DFT results

Crystal, Space group, Case, Method, Remark, Result
Si2N2O, Cmc21, "F on O's site, charge -1, C1 symmetry", r²SCAN, -, bond length F-Si (at the defect) 1.764 Å; net spin moment 0 μB
low-density non-crystalline InGaZnO4 (mass density 5.53 g/cm³), -, "In atom (bonded to 6 O at 2.09 to 2.49 Å), defect-free, melt-quenched sample 1", HSE06 on r2SCAN geometries, "such values missed their lab check, which had only other elements; a learned potential made the glass", quadrupole coupling C_Q of ¹¹⁵In -254 MHz
"h-BN-like AlN with 33.3% Nd substitution on the cation sublattice, layers constrained to be planar", -, "zero pressure, one Al32Nd16N48 SQS", r2SCAN+rVV10, not checked against measurements, energy relative to the wurtzite phase 290.0 meV per formula unit
bare Ir(111), -, "Cl atom (in Cl5W; bonded to W) of reacted WCl6 (split into Cl5W (on Ir) and Cl (on Ir)), coverage 0.98 per nm²", r2SCAN on r2SCAN+rVV10 geometries, "other products may be lower; a charge-transfer final state, so the main line may lie higher", "Bader charge of Cl (with the core hole, counting its charge) 0.03 e; adsorbate's gain of Bader electrons with the core hole (which overstates the charge transfer) 0.95"
one molybdenum atom replacing a host atom in the outermost atomic plane of the stepped (10-15) face of ruthenium, -, -, BEEF-vdW on rescaled rev-vdW-DF2 geometries, the same calculation in rev-vdW-DF2 missed its lab check on pure metals, "substitution energy (Mo taken from solid Mo, Ru returned to solid Ru) -0.13 eV; segregation energy (from the like site 3.9 Å deep, negative if this site is favored) 0.21 eV"
gas-phase ion-pair dissociation e⁻ + IrBr4 → IrBr3⁺ + Br⁻ + e⁻, -, -, r2SCAN-D4//ωB97X-D3(BJ), not checked against measurements; a ground state's spin is unsure, thermochemical threshold energy at 0 K 7.57 eV
dissociative electron capture by MoCl5(NCO) in the gas phase giving MoCl5 + NCO⁻, -, -, B2GP-PLYP-D3(BJ)//ωB97X-D3(BJ), not checked against measurements, thermochemical threshold energy at 0 K -1.48 eV
"SiMe3(NMe2) adsorbed on GaN(0001), with OH on three in four of the top Ga atoms and H2O on the rest", -, "non-dissociative adsorption, θ = 0.95 nm⁻²", RPBE-D3//r2SCAN+rVV10, "not checked against measurements; the slab has an unscreened polarization field; the surface is metastable, as it has a lower form; at best metastable, as a reacted form is lower in r2SCAN+rVV10", adsorption energy (negative if bound) -0.59 eV
an isolated pair of neutral Br and Xe atoms, -, "lowest electronic state found, relative to the separate atoms", scalar-relativistic ωB97M-V, not checked against measurements, interaction energy (2.2 Å apart) 3.315 eV; interaction energy (2.4 Å apart) 1.478 eV; interaction energy (2.6 Å apart) 0.590 eV; interaction energy (2.8 Å apart) 0.185 eV; interaction energy (3 Å apart) 0.014 eV
cluster of 3 Sb atoms on Si(111) terminated by a single H on each top Si atom, -, "putative global minimum, unreacted with the surface", r2SCAN+rVV10, this method missed its lab check; rests on an intact structure that is metastable against reacting with the surface, binding energy per atom against isolated adatoms (positive if bound) 1.71 eV; energy to detach one atom as an isolated adatom 2.38 eV; binding energy per atom against free atoms (positive if bound) 1.86 eV
the reaction Rh(CH2CHCH2)3* + H* → Rh(CH2CHCH2)2* + CH3CHCH2* on Rh(111) precovered with 5.1 H per nm², -, 1.57 nm² cell, RPBE//rev-vdW-DF2, "a lower path, on which other bonds change too, may exist; only an estimate, as no saddle converged", activation barrier from the separately adsorbed reactants 0.44 eV
Br-loss channel forming BO⁻ in DEA to gaseous BOBr, -, -, PBE0-D3(BJ)//ωB97X-D3(BJ), not checked against measurements, thermochemical threshold energy at 0 K 2.00 eV